Computed values

the aqueous Si(SiH₃)₃-SiH₃ + H2O reaction assisted by NH₃ (Si–Si cleavage in a cluster model of silicon) (3 extra explicit H2O, [etchant] = 1 M, associative pathway) was studied in r2SCAN-D4/SMD//B3LYP-D4 (remark: this method missed its lab check), where its Gibbs energy of activation at 25 °C taken as the largest increase from the reactants or any preceding minimum equals 107.6 kJ/mol and its log10 k (Eyring, per bond, k in s⁻¹, 25 °C, 1 M etchant) equals -6.0. Within LC-ωPBE-D3(BJ)/SMD//B3LYP-D4, the aqueous cleavage of the Si-Si bond of SiF₃-SiH₂CH₃ (a cluster model of carbon-doped silicon) by HF₂⁻ (3 extra explicit H2O, [etchant] = 1 M, associative pathway) (remark: this method missed its lab check) is found to have a Gibbs energy of activation at 25 °C taken as the largest increase from the reactants or any preceding minimum of 102.0 kJ/mol and a log10 k (Eyring, per bond, k in s⁻¹, 25 °C, 1 M etchant) of -5.1. the aqueous cleavage of the Si-O bond of Si(CH₃)₂-O in the ring Si(CH₃)₂O(SiH₂O) (a cluster model of a low-k organosilicate) by H₃PO₄ (3 extra explicit H2O, [etchant] = 1 M, associative pathway) was studied in LC-ωPBE-D3(BJ)/SMD//B3LYP-D4 (remark: this method missed its lab check), where its Gibbs energy of activation at 25 °C taken as the largest increase from the reactants or any preceding minimum equals 51.8 kJ/mol and its log10 k (Eyring, per bond, k in s⁻¹, 25 °C, 1 M etchant) equals 3.7. Si-N bond breaking by H₃PO₄(aq) plus H₃O⁺(aq) in SiCN modeled as a Si(CH₃)(OH)₂-NHSiH₃ cluster (reactants plus 3 explicit H2O, preformed etchant complex conc. 1 M, associative mechanism) was studied in PBE0-D3(BJ)/SMD//B3LYP-D4 (remark: this method missed its lab check; ωB97M-V's Si-N barriers are far below those from measured etch rates), where its Gibbs energy of activation at 25 °C taken as the largest increase from the reactants or any preceding minimum equals 40.2 kJ/mol and its lg(k/s⁻¹) per bond from Eyring theory at 25 °C and c(preassociated etchant) = 1 mol/L equals 5.8. the cleavage of the B–O bond in the borosilicate glass model cluster B(OH)₂-OSi(OH)₃ by aqueous HF (6 extra explicit H2O, [etchant] = 1 M, associative pathway) was studied in ωB97M-V/C-PCM//B3LYP-D4 (remark: this method missed its lab check), where its Gibbs energy of activation at 25 °C taken as the largest increase from the reactants or any preceding minimum equals 50.6 kJ/mol and its log10 k (Eyring, per bond, k in s⁻¹, 25 °C, 1 M etchant) equals 3.9. Within PBE0-D3(BJ)/SMD//B3LYP-D4, the breaking of the Ga-Sb bond in a cluster model of GaSb, GaCl₂(H₂O)-SbH₂, on reaction with H₃PO₄ in the aqueous phase (3 extra explicit H2O, [etchant] = 1 M, incoming ligand coordinates to the metal first) (remark: this method missed its lab check; the metal has fewer neighbors than in many solids, so may react far more easily than its film; the metal may hold too few waters; ωB97M-V's barriers on metals are below measured ones) is found to have a Gibbs energy of activation at 25 °C taken as the largest increase from the reactants or any preceding minimum of 82.9 kJ/mol and a log10 k (Eyring, per bond, k in s⁻¹, 25 °C, 1 M etchant) of -1.7. the reaction in water of the OH⁻ anion with the silicon nitride model compound Si(OH)₃-NHSiF₃ to break the Si–N bond (3 extra explicit H2O, [etchant] = 1 M, associative pathway) was studied in PBE0-D3(BJ)/SMD//B3LYP-D4 (remark: this method missed its lab check; ωB97M-V's Si-N barriers are far below those from measured etch rates), where its Gibbs energy of activation at 25 °C taken as the largest increase from the reactants or any preceding minimum equals 67.4 kJ/mol and its log10 k (Eyring, per bond, k in s⁻¹, 25 °C, 1 M etchant) equals 1.0. H₃PO₄-promoted Si–N hydrolysis of the silicon nitride model cluster Si(NH₂)₃-NHSi(OH)₃ in water (3 additional explicit waters, etchant concentration 1 mol/L, associative mechanism, alternative to the lowest-energy path located) was studied in PBE0-D3(BJ)/SMD//B3LYP-D4 (remark: this method missed its lab check; ωB97M-V's Si-N barriers are far below those from measured etch rates), where its Gibbs energy of activation at 25 °C taken as the largest increase from the reactants or any preceding minimum equals 83.9 kJ/mol. the aqueous reaction of water with the SiGe model cluster SiF₃-Ge(GeH₃)₃ that breaks the Si–Ge bond (model with 3 extra explicit waters, reacting associatively in pure water) was studied in ωB97M-V/C-PCM//B3LYP-D4 (remark: this method missed its lab check; ωB97M-V's barriers for Ge and SiGe are far above those from measured etch rates), where its Gibbs energy of activation at 25 °C taken as the largest increase from the reactants or any preceding minimum equals 88.5 kJ/mol and its common logarithm of the transition-state theory (TST) rate per bond per second in pure water at 25 °C equals -2.7. Within DLPNO-CCSD(T)/CBS//B3LYP-D4 plus ωB97M-V/SMD solvation, the aqueous cleavage of the Si-O bond of Si(OSiH3)(OH)2-OSiH3 (a cluster model of SiO2) by F⁻ (2 further explicit waters, etchant at 1 mol/L, associative path) (remark: this method missed its lab check) is found to have a Gibbs energy of activation at 25 °C taken as the largest increase from the reactants or any preceding minimum of 54.0 kJ/mol and a log10 k (Eyring, per bond, k in s⁻¹, 25 °C, 1 M etchant) of 3.3. Within PBE0-D3(BJ)/SMD//B3LYP-D4, the HF-induced Si-Si cleavage of the SiGe model cluster Si(OH)₃-Si(SiH₃)(GeH₃)₂ in water (3 extra explicit H2O, [etchant] = 1 M, associative pathway) (remark: this method missed its lab check) is found to have a Gibbs energy of activation at 25 °C taken as the largest increase from the reactants or any preceding minimum of 54.9 kJ/mol and a log10 k (Eyring, per bond, k in s⁻¹, 25 °C, 1 M etchant) of 3.2. the aqueous cleavage of the Zr-O bond of Zr(OH)3-OZr(OH)3 (a cluster model of ZrO2) by OH⁻ (no further explicit waters, etchant at 1 mol/L, hydrolysis) was studied in ωB97M-V/SMD//B3LYP-D4 (remark: this method missed its lab check; the metal has fewer neighbors than in many solids, so may react far more easily than its film; the metal may hold too few waters; with so few waters the barrier may be far off; ωB97M-V's barriers on metals are below measured ones; forms with a further bridge, which can be much lower, were left out), where its Gibbs energy of activation at 25 °C taken as the largest increase from the reactants or any preceding minimum equals 82.6 kJ/mol and its log10 k (Eyring, per bond, k in s⁻¹, 25 °C, 1 M etchant) equals -1.7. HF-induced Si–Si bond scission in the silicon model cluster SiH(SiH₃)₂–SiH₃ in the aqueous phase (without additional explicit water molecules, etchant 1 mol L⁻¹, direct path (no adduct)) was studied in r2SCAN-D4/SMD//B3LYP-D4 (remark: this method missed its lab check), where its Gibbs energy of activation at 25 °C taken as the largest increase from the reactants or any preceding minimum equals 176.2 kJ/mol and its log10 k (Eyring, per bond, k in s⁻¹, 25 °C, 1 M etchant) equals -18.1. Within ωB97M-V/SMD//B3LYP-D4, the aqueous cleavage of the Si-O bond of SiH(CH3)2-OSiH3 (a cluster model of a silylated oxide or low-k film) by HF2⁻ (3 further explicit waters, etchant at 1 mol/L, associative path) (remark: this method missed its lab check) is found to have a Gibbs energy of activation at 25 °C taken as the largest increase from the reactants or any preceding minimum of 77.6 kJ/mol, a log10 k (Eyring, per bond, k in s⁻¹, 25 °C, 1 M etchant) of -0.8 and a log_10 of the per-bond second-order Eyring rate constant (M⁻¹ s⁻¹) at 25 °C in the dilute limit of -0.8. Within ωB97M-V/SMD//B3LYP-D4, the aqueous cleavage of the Si-H bond of Si-H on the dimer of a nine-atom cage cut from Si(100) and capped with H (a cluster model of silicon) by F⁻ with NH4⁺ (microsolvated by 3 additional waters, 1 M etchant with its components preassociated, direct no-adduct channel other than the lowest identified) (remark: this method missed its lab check) is found to have a Gibbs energy of activation at 25 °C taken as the largest increase from the reactants or any preceding minimum of 128.8 kJ/mol. the aqueous cleavage of the Sc-N bond of Sc(OH)F(H2O)-NHSc(OH)2(H2O) (a cluster model of ScN) by H3PO4 (3 further explicit waters, etchant at 1 mol/L, a path on which the metal first binds the new group) was studied in ωB97M-V/SMD//B3LYP-D4 (remark: this method missed its lab check; the metal has fewer neighbors than in many solids, so may react far more easily than its film; the metal may hold too few waters; ωB97M-V's barriers on metals are below measured ones; forms with a further bridge, which can be much lower, were left out), where its Gibbs free energy of activation ΔG‡ at 25 °C for the greatest climb from the reactants or any previously reached minimum (whether or not on the path) equals 54.5 kJ/mol and its log10 k (Eyring, per bond, k in s⁻¹, 25 °C, 1 M etchant) equals 3.3. Within ωB97M-V/SMD//B3LYP-D4, the aqueous oxidation of the Si-Sb bond of SiF3-SbH2 (a cluster model of antimony-doped silicon) by HO2⁻ (1 M etchant, +3 explicit H2O, multi-step oxidation) (remark: this method missed its lab check) is found to have a Gibbs energy of activation at 25 °C taken as the largest increase from the reactants or any preceding minimum of 24.9 kJ/mol and a log10 k (Eyring, per bond, k in s⁻¹, 25 °C, 1 M etchant) of 8.4. the GeH₂(SiH₃)-H + ClO⁻ reaction (Ge-H oxidation in water, cluster model of SiGe) (one-step oxidation pathway at c_etchant = 1 M, model with 3 additional explicit H₂O) was studied in ωB97M-V/SMD//B3LYP-D4 (remark: this method missed its lab check; B3LYP-D4 and ωB97M-V disagree, so the saddle may be misplaced; only the oxidant's O transfer was searched, and its Cl transfer may be much faster; ωB97M-V's barriers for Ge and SiGe are far above those from measured etch rates), where its Gibbs energy of activation at 25 °C taken as the largest increase from the reactants or any preceding minimum equals 133.1 kJ/mol, its log10 k (Eyring, per bond, k in s⁻¹, 25 °C, 1 M etchant) equals -10.5 and its log_10 of the per-bond second-order Eyring rate constant (M⁻¹ s⁻¹) at 25 °C in the dilute limit equals -10.5. Within r2SCAN-D4/SMD//B3LYP-D4, aqueous-phase scission of the scandium–nitrogen bond in ScCl₂(H₂O)-NHSc(OH)₂(H₂O) (a molecular model for ScN) by the F⁻ ion (3 extra explicit H2O, [etchant] = 1 M, incoming ligand coordinates to the metal first) (remark: this method missed its lab check; the metal has fewer neighbors than in many solids, so may react far more easily than its film; the metal may hold too few waters; ωB97M-V's barriers on metals are below measured ones; forms with a further bridge, which can be much lower, were left out) is found to have a Gibbs energy of activation at 25 °C taken as the largest increase from the reactants or any preceding minimum of 50.7 kJ/mol and a log10 k (Eyring, per bond, k in s⁻¹, 25 °C, 1 M etchant) of 3.9. H₃PO₄-assisted hydrolysis of the Si–O bond in the SiO₂ cluster model SiF₃-OSi(OH)₂F in aqueous solution (3 additional explicit waters, etchant concentration 1 mol/L, associative mechanism, alternative to the lowest-energy path located) was studied in r2SCAN-D4/SMD//B3LYP-D4 (remark: this method missed its lab check; rough, as a constrained structure stands in for a saddle), where its Gibbs energy of activation at 25 °C taken as the largest increase from the reactants or any preceding minimum equals 40.9 kJ/mol. acid hydrolysis of the Sc–O bond in the Sc₂O₃ cluster model Sc(OH)₂(H₂O)-OSc(OH)₂(H₂O) by aqueous H₃O⁺ (hydrolytic pathway, 1 M etchant, 3 added explicit waters) was studied in r2SCAN-D4/SMD//B3LYP-D4 (remark: this method missed its lab check; the metal has fewer neighbors than in many solids, so may react far more easily than its film; the metal may hold too few waters; ωB97M-V's barriers on metals are below measured ones; forms with a further bridge, which can be much lower, were left out), where its Gibbs energy of activation at 25 °C taken as the largest increase from the reactants or any preceding minimum equals 42.7 kJ/mol and its log10 k (Eyring, per bond, k in s⁻¹, 25 °C, 1 M etchant) equals 5.3. Within PBE0-D3(BJ)/SMD//B3LYP-D4, the aqueous oxidation of the Si-Si bond of SiH(NH2)2-SiH3 (a cluster model of silicon-rich nitride) by HO2⁻ (3 further explicit waters, etchant at 1 mol/L, multistep oxidation) (remark: this method missed its lab check; probably overstates the barrier, as another protonated group would leave first) is found to have a Gibbs free energy of activation ΔG‡ at 25 °C for the greatest climb from the reactants or any previously reached minimum (whether or not on the path) of 30.5 kJ/mol and a log10 k (Eyring, per bond, k in s⁻¹, 25 °C, 1 M etchant) of 7.4. the aqueous reaction in which the ClO⁻ anion oxidizes the germanium–silicon bond of the SiGe model cluster GeH₃-SiH₃ (extra explicit H2O: 3, etchant: 1 mol/L, path: alternative to lowest found, mechanism: multistep oxidation) was studied in PBE0-D3(BJ)/SMD//B3LYP-D4 (remark: this method missed its lab check; the vibrations don't confirm a saddle; only the oxidant's O transfer was searched, and its Cl transfer may be much faster; ωB97M-V's barriers for Ge and SiGe are far above those from measured etch rates), where its Gibbs energy of activation at 25 °C taken as the largest increase from the reactants or any preceding minimum equals 55.0 kJ/mol. the Si–O bond-breaking reaction with two HF in aqueous etching of SiO₂, modeled by the Si(OSiH₃)(OH)F-OSiH₃ cluster (associative route in 1 M pre-associated etchant with 3 extra explicit solvent waters, an alternative to the lowest-lying route located) was studied in ωB97M-V/C-PCM//B3LYP-D4 (remark: this method missed its lab check), where its Gibbs energy of activation at 25 °C taken as the largest increase from the reactants or any preceding minimum equals 61.8 kJ/mol.